Computed values

clean RuAl(110), surface Ru atom (bonded to 6 Al and 4 Ru, and to O and C of the adsorbate; 0.1 Å above the adsorbate-free surface's top heavy atom; one of 3 alike) beside intact adsorbed tricarbonyl(1,3-cyclohexadiene)ruthenium, 1.00 nm⁻² coverage
functional: RPBE ΔSCF on r2SCAN+rVV10 geometries
remark: its lab check passed, but had no case like this
Ru 3d5/2 binding energy shift relative to the substrate peak: 0.26 eV